the reaction SiCl3I* → SiCl2I* + Cl* on Si-terminated CoSi2(111)
functional: harmonic transition-state theory on r2SCAN+rVV10//rev-vdW-DF2
remark: the same calculation in rev-vdW-DF2 missed its lab check on barriers
log10 k_fwd (s⁻¹) at 200 °C: -0.5
log10 k_fwd (s⁻¹) at 300 °C: 1.9
log10 k_fwd (s⁻¹) at 400 °C: 3.7
log10 of the reverse rate constant in s⁻¹ at 300 °C, per site at unit coverages: -7.4
log10 of the reactive sticking coefficient at 300 °C: -10.8

CH2C(O)CHC(CH2)O* → CH2C(O)CHC(CH)O* + H* on Rh(111) precovered with 6.0 O/nm², 1.01 nm² cell
functional: harmonic transition-state theory on rev-vdW-DF2
remark: this method missed its lab check on clean surfaces' barriers
log10 k_fwd (s⁻¹) at 200 °C: 1.2
log10 k_fwd (s⁻¹) at 300 °C: 3.4
log10 k_fwd (s⁻¹) at 400 °C: 5.0
log10 of the reverse rate constant in s⁻¹ at 300 °C, per site at unit coverages: 10.4

reaction of adsorbed Al(C2H5) with adsorbed H to give adsorbed Al and adsorbed C2H6 on the Al/Ir-terminated (110) surface of IrAl
functional: harmonic transition-state theory on RPBE//rev-vdW-DF2
log10 of the forward rate coefficient in s⁻¹ per surface site at 200 °C, for unit coverages of the reactants: -8.4
log10 of the forward rate coefficient in s⁻¹ per surface site at 300 °C, for unit coverages of the reactants: -4.8
log10 of the forward rate coefficient in s⁻¹ per surface site at 400 °C, for unit coverages of the reactants: -2.3
log10 of the reverse rate constant in s⁻¹ at 300 °C, per site at unit coverages: 2.8

N2* dissociation into 2 N* on the Si-terminated (112) surface of tetragonal MoSi2
functional: harmonic transition-state theory on optB88-vdW//rev-vdW-DF2
remark: the same calculation in rev-vdW-DF2 missed its lab check on barriers; the surface itself rearranges
log10 k_fwd (s⁻¹) at 200 °C: -1.4
log10 k_fwd (s⁻¹) at 300 °C: 0.4
log10 k_fwd (s⁻¹) at 400 °C: 1.7
log10 of the reverse rate constant in s⁻¹ at 300 °C, per site at unit coverages: -11.8
log10 of the reactive sticking coefficient at 300 °C: -11.5

the reaction Ru(CO)3* → Ru(CO)2* + CO* on Ru(10-11)
functional: harmonic transition-state theory on RPBE//rev-vdW-DF2
remark: a ligand is bound by another atom than usual; the barrier may be too low, as DFT didn't follow the whole path; an earlier saddle may be higher
log10 k_fwd (s⁻¹) at 200 °C: 13.0
log10 k_fwd (s⁻¹) at 300 °C: 13.1
log10 k_fwd (s⁻¹) at 400 °C: 13.1

the reaction RhI3* → RhI2* + I* on Si-terminated MnP-type RhSi(011) (axes b < a < c)
functional: harmonic transition-state theory on optB88-vdW//rev-vdW-DF2
remark: the same calculation in rev-vdW-DF2 missed its lab check on barriers
log10 k_fwd (s⁻¹) at 200 °C: 11.2
log10 k_fwd (s⁻¹) at 300 °C: 11.4
log10 k_fwd (s⁻¹) at 400 °C: 11.6
log10 of the reverse rate constant in s⁻¹ at 300 °C, per site at unit coverages: 7.4
log10 of the reactive sticking coefficient at 300 °C: 0.0

reaction IrCp(CO)2* → Ir(cyclo[CCHCHCHCH])(CO)2* + H* on Ir(111)
functional: harmonic transition-state theory on RPBE//rev-vdW-DF2
log10 k_fwd (s⁻¹) at 200 °C: 7.2
log10 k_fwd (s⁻¹) at 300 °C: 8.3
log10 k_fwd (s⁻¹) at 400 °C: 9.1
log10 of the reverse rate constant in s⁻¹ at 300 °C, per site at unit coverages: 4.1
log10 of the reactive sticking coefficient at 300 °C: 0.0

reaction Mo(N(CH3)2)3* → Mo(N(CH3)2)2* + N(CH3)2* on Mo/N-terminated β-Mo2N(001)
functional: harmonic transition-state theory on r2SCAN+rVV10//rev-vdW-DF2
remark: the same calculation in rev-vdW-DF2 missed its lab check on barriers; the program warned about an electronic state
log10 k_fwd (s⁻¹) at 200 °C: 4.3
log10 k_fwd (s⁻¹) at 300 °C: 5.9
log10 k_fwd (s⁻¹) at 400 °C: 7.0
log10 of the reverse rate constant in s⁻¹ at 300 °C, per site at unit coverages: 6.3

CH3C(CH2)(CH3)NH2(a) → CH3C(CH)(CH3)NH2(a) + H(a) on the Ni(111) facet
functional: harmonic transition-state theory on RPBE//rev-vdW-DF2
log10 k_fwd (s⁻¹) at 200 °C: 9.0
log10 k_fwd (s⁻¹) at 300 °C: 9.8
log10 k_fwd (s⁻¹) at 400 °C: 10.3
log10 of the reverse rate constant in s⁻¹ at 300 °C, per site at unit coverages: 7.5

reaction O2* → 2 O* on Ru/Si-terminated CsCl-type RuSi(110)
functional: harmonic transition-state theory on r2SCAN+rVV10//rev-vdW-DF2
remark: the same calculation in rev-vdW-DF2 missed its lab check on barriers; it probably has a faster way to split; no saddle was found on the path
log10 k_fwd (s⁻¹) at 200 °C: 13.0
log10 k_fwd (s⁻¹) at 300 °C: 13.1
log10 k_fwd (s⁻¹) at 400 °C: 13.1
log10 of the reverse rate constant in s⁻¹ at 300 °C, per site at unit coverages: -21.6
log10 of the reactive sticking coefficient at 300 °C: 0.0

the reaction N2H4* + Cl* → NH2NH* + HCl* on Mo(110)
functional: harmonic transition-state theory on optB88-vdW//rev-vdW-DF2
remark: the same calculation in rev-vdW-DF2 missed its lab check on barriers; only an estimate, as no saddle converged
log10 of the forward rate coefficient in s⁻¹ per surface site at 200 °C, for unit coverages of the reactants: -6.1
log10 of the forward rate coefficient in s⁻¹ per surface site at 300 °C, for unit coverages of the reactants: -2.5
log10 of the forward rate coefficient in s⁻¹ per surface site at 400 °C, for unit coverages of the reactants: 0.0
log10 of the reverse rate constant in s⁻¹ at 300 °C, per site at unit coverages: 5.8

(CH3)3CN(ads) → CH3C(CH2)(CH3)N(ads) + H(ads) on Si-terminated tetragonal WSi2(112)
functional: harmonic transition-state theory on r2SCAN+rVV10//rev-vdW-DF2
remark: the same calculation in rev-vdW-DF2 missed its lab check on barriers
log10 k_fwd (s⁻¹) at 200 °C: -1.8
log10 k_fwd (s⁻¹) at 300 °C: 0.8
log10 k_fwd (s⁻¹) at 400 °C: 2.7
log10 of the reverse rate constant in s⁻¹ at 300 °C, per site at unit coverages: -5.3

the reaction AlH3I* → AlH3* + I* on Al-terminated θ-CuAl2(001)
functional: harmonic transition-state theory on optB88-vdW//rev-vdW-DF2
remark: the same calculation in rev-vdW-DF2 missed its lab check on barriers
log10 k_fwd (s⁻¹) at 200 °C: 10.9
log10 k_fwd (s⁻¹) at 300 °C: 11.2
log10 k_fwd (s⁻¹) at 400 °C: 11.5
log10 of the reverse rate constant in s⁻¹ at 300 °C, per site at unit coverages: 11.8

the reaction CH3C(CH2)(CH3)N* → CH3C(CH2)CH3* + N* on W(110)
functional: harmonic transition-state theory on optB88-vdW//rev-vdW-DF2
remark: the same calculation in rev-vdW-DF2 missed its lab check on barriers
log10 k_fwd (s⁻¹) at 200 °C: 6.3
log10 k_fwd (s⁻¹) at 300 °C: 7.5
log10 k_fwd (s⁻¹) at 400 °C: 8.4
log10 of the reverse rate constant in s⁻¹ at 300 °C, per site at unit coverages: 2.6

SiClF(a) → SiCl(a) + F(a) on the Si-terminated (110) face of Mo3Si
functional: harmonic transition-state theory on optB88-vdW//rev-vdW-DF2
remark: the same calculation in rev-vdW-DF2 missed its lab check on barriers
log10 k_fwd (s⁻¹) at 200 °C: 5.3
log10 k_fwd (s⁻¹) at 300 °C: 6.6
log10 k_fwd (s⁻¹) at 400 °C: 7.5
log10 of the reverse rate constant in s⁻¹ at 300 °C, per site at unit coverages: 7.5

the reaction CH2C(CH2)NC* → CH2CCH2* + CN* on Ni-terminated δ-Ni2Si(100) (axes b < a < c)
functional: harmonic transition-state theory on r2SCAN+rVV10//rev-vdW-DF2
remark: the same calculation in rev-vdW-DF2 missed its lab check on barriers
log10 k_fwd (s⁻¹) at 200 °C: -1.0
log10 k_fwd (s⁻¹) at 300 °C: 1.6
log10 k_fwd (s⁻¹) at 400 °C: 3.5
log10 of the reverse rate constant in s⁻¹ at 300 °C, per site at unit coverages: 0.3

CH3CH* fragmentation step giving CH3* + CH* on a CoAl(110) slab with an Al/Co mixed termination
functional: harmonic transition-state theory on r2SCAN+rVV10//rev-vdW-DF2
remark: the same calculation in rev-vdW-DF2 missed its lab check on barriers; the slab's lower magnetic state isn't used
log10 k_fwd (s⁻¹) at 200 °C: -1.2
log10 k_fwd (s⁻¹) at 300 °C: 1.2
log10 k_fwd (s⁻¹) at 400 °C: 2.9
log10 of the reverse rate constant in s⁻¹ at 300 °C, per site at unit coverages: -1.2

the reaction ScCp2Cl* + H* → ScCp2* + HCl* on Al/Sc-terminated Al3Sc(111)
functional: harmonic transition-state theory on r2SCAN+rVV10//rev-vdW-DF2
remark: the same calculation in rev-vdW-DF2 missed its lab check on barriers; probably too high; no saddle, and the path may rise further
log10 of the forward rate coefficient in s⁻¹ per surface site at 200 °C, for unit coverages of the reactants: -8.0
log10 of the forward rate coefficient in s⁻¹ per surface site at 300 °C, for unit coverages of the reactants: -4.0
log10 of the forward rate coefficient in s⁻¹ per surface site at 400 °C, for unit coverages of the reactants: -1.2
log10 of the reverse rate constant in s⁻¹ at 300 °C, per site at unit coverages: 11.1

CF3C(O)CC(O)CF(O)O* dissociation into CF3C(O)CCO* and OCFO* on Cu(111)
functional: harmonic transition-state theory on r2SCAN+rVV10//rev-vdW-DF2
remark: the same calculation in rev-vdW-DF2 missed its lab check on barriers
log10 k_fwd (s⁻¹) at 200 °C: 6.4
log10 k_fwd (s⁻¹) at 300 °C: 7.7
log10 k_fwd (s⁻¹) at 400 °C: 8.5
log10 of the reverse rate constant in s⁻¹ at 300 °C, per site at unit coverages: -3.6

Al(CH3)3I* → Al(CH3)2I* + CH3* on Al-terminated Al3Ta(110)
functional: harmonic transition-state theory on RPBE//rev-vdW-DF2
remark: only an estimate, as no saddle converged
log10 k_fwd (s⁻¹) at 200 °C: 8.0
log10 k_fwd (s⁻¹) at 300 °C: 8.9
log10 k_fwd (s⁻¹) at 400 °C: 9.5
log10 of the reverse rate constant in s⁻¹ at 300 °C, per site at unit coverages: 5.8

N2* ⟶ 2 N* on TaSi2(10-12) with Si termination
functional: harmonic transition-state theory on r2SCAN+rVV10//rev-vdW-DF2
remark: the same calculation in rev-vdW-DF2 missed its lab check on barriers
log10 k_fwd (s⁻¹) at 200 °C: 0.5
log10 k_fwd (s⁻¹) at 300 °C: 2.4
log10 k_fwd (s⁻¹) at 400 °C: 3.8
log10 of the reactive sticking coefficient at 300 °C: -9.8

decomposition of chemisorbed or physisorbed RhCl(CO)2 to surface-bound Rh(CO)2 and Cl on Al/Rh-terminated RhAl(110)
functional: harmonic transition-state theory on RPBE//rev-vdW-DF2
remark: it probably has a faster way to split; no saddle was found on the path
log10 k_fwd (s⁻¹) at 200 °C: 12.5
log10 k_fwd (s⁻¹) at 300 °C: 12.8
log10 k_fwd (s⁻¹) at 400 °C: 13.0
log10 of the reverse rate constant in s⁻¹ at 300 °C, per site at unit coverages: 5.9
log10 of the reactive sticking coefficient at 300 °C: 0.0

fragmentation CH3NH2(a) → CH3(a) + NH2(a) on (210)-oriented HfSi with silicon termination (axis convention b < c < a)
functional: harmonic transition-state theory on optB88-vdW//rev-vdW-DF2
remark: the same calculation in rev-vdW-DF2 missed its lab check on barriers
log10 k_fwd (s⁻¹) at 200 °C: -8.6
log10 k_fwd (s⁻¹) at 300 °C: -4.9
log10 k_fwd (s⁻¹) at 400 °C: -2.3
log10 of the reverse rate constant in s⁻¹ at 300 °C, per site at unit coverages: -3.9
log10 of the reactive sticking coefficient at 300 °C: -8.6

the reaction SiI3N(CH3)2* → SiI2N(CH3)2* + I* on Si-terminated C54-TiSi2(111)
functional: harmonic transition-state theory on rev-vdW-DF2
remark: this method missed its lab check on barriers
log10 k_fwd (s⁻¹) at 200 °C: 9.4
log10 k_fwd (s⁻¹) at 300 °C: 9.8
log10 k_fwd (s⁻¹) at 400 °C: 10.2
log10 of the reverse rate constant in s⁻¹ at 300 °C, per site at unit coverages: -1.2
log10 of the reactive sticking coefficient at 300 °C: -1.2

C2H4* → 2 CH2* on Si-terminated NiSi2(111)
functional: harmonic transition-state theory on optB88-vdW//rev-vdW-DF2
remark: the same calculation in rev-vdW-DF2 missed its lab check on barriers; the barrier may be too low, as DFT didn't follow the whole path
log10 k_fwd (s⁻¹) at 200 °C: -4.4
log10 k_fwd (s⁻¹) at 300 °C: -1.3
log10 k_fwd (s⁻¹) at 400 °C: 0.8
log10 of the reverse rate constant in s⁻¹ at 300 °C, per site at unit coverages: 6.1
log10 of the reactive sticking coefficient at 300 °C: -8.6

dissociation step cyclo[C(CH2CH3)(SiI)CHCHCHCH]_ads → CpEt_ads + SiI_ads on the NiSi(111) slab with Ni and Si in its terminating layer
functional: harmonic transition-state theory on rev-vdW-DF2
remark: this method missed its lab check on barriers
log10 k_fwd (s⁻¹) at 200 °C: 6.3
log10 k_fwd (s⁻¹) at 300 °C: 7.7
log10 k_fwd (s⁻¹) at 400 °C: 8.7
log10 of the reverse rate constant in s⁻¹ at 300 °C, per site at unit coverages: -1.6

the reaction AlH2(N(CH3)3)* → AlH(N(CH3)3)* + H* on Al/Ni-terminated NiAl(110)
functional: harmonic transition-state theory on optB88-vdW//rev-vdW-DF2
remark: the same calculation in rev-vdW-DF2 missed its lab check on barriers
log10 k_fwd (s⁻¹) at 200 °C: 11.6
log10 k_fwd (s⁻¹) at 300 °C: 11.9
log10 k_fwd (s⁻¹) at 400 °C: 12.1
log10 of the reverse rate constant in s⁻¹ at 300 °C, per site at unit coverages: 11.6

reaction Al(CH3CH(CH2)CH3)(EtCp)* → Al(CH3CH(CH2)CH3)* + (EtCp)* on Al-terminated RuAl(100)
functional: harmonic transition-state theory on RPBE//rev-vdW-DF2
log10 k_fwd (s⁻¹) at 200 °C: 5.8
log10 k_fwd (s⁻¹) at 300 °C: 7.1
log10 k_fwd (s⁻¹) at 400 °C: 8.1
log10 of the reverse rate constant in s⁻¹ at 300 °C, per site at unit coverages: 5.6

decomposition of adsorbed SiClI2 to adsorbed SiI2 and adsorbed Cl on silicon-terminated TiSi(210) (indexed with b < c < a)
functional: harmonic transition-state theory on optB88-vdW//rev-vdW-DF2
remark: the same calculation in rev-vdW-DF2 missed its lab check on barriers; only an estimate, as no saddle converged
log10 k_fwd (s⁻¹) at 200 °C: 13.0
log10 k_fwd (s⁻¹) at 300 °C: 13.1
log10 k_fwd (s⁻¹) at 400 °C: 13.1

reaction Ta((CH3)3CN)(N(CH3)2)3(NH2)* → Ta((CH3)3CN)(N(CH3)2)2(NH2)* + N(CH3)2* on N-terminated ε-TaN(10-11)
functional: harmonic transition-state theory on rev-vdW-DF2
remark: this method missed its lab check on barriers
log10 k_fwd (s⁻¹) at 200 °C: 5.4
log10 k_fwd (s⁻¹) at 300 °C: 6.5
log10 k_fwd (s⁻¹) at 400 °C: 7.3
log10 of the reverse rate constant in s⁻¹ at 300 °C, per site at unit coverages: -6.3

AlBrI2(a) → AlBrI(a) + I(a) on the Al-terminated (110) face of Al3Ti
functional: harmonic transition-state theory on optB88-vdW//rev-vdW-DF2
remark: the same calculation in rev-vdW-DF2 missed its lab check on barriers
log10 k_fwd (s⁻¹) at 200 °C: 12.1
log10 k_fwd (s⁻¹) at 300 °C: 12.1
log10 k_fwd (s⁻¹) at 400 °C: 12.2
log10 of the reverse rate constant in s⁻¹ at 300 °C, per site at unit coverages: 11.8
log10 of the reactive sticking coefficient at 300 °C: 0.0

the reaction SiBr2I2* → SiBrI2* + Br* on Si-terminated NbSi2(10-12)
functional: harmonic transition-state theory on optB88-vdW//rev-vdW-DF2
remark: the same calculation in rev-vdW-DF2 missed its lab check on barriers; further bonds break past the saddle
log10 k_fwd (s⁻¹) at 200 °C: 12.0
log10 k_fwd (s⁻¹) at 300 °C: 12.1
log10 k_fwd (s⁻¹) at 400 °C: 12.2
log10 of the reverse rate constant in s⁻¹ at 300 °C, per site at unit coverages: -1.0
log10 of the reactive sticking coefficient at 300 °C: 0.0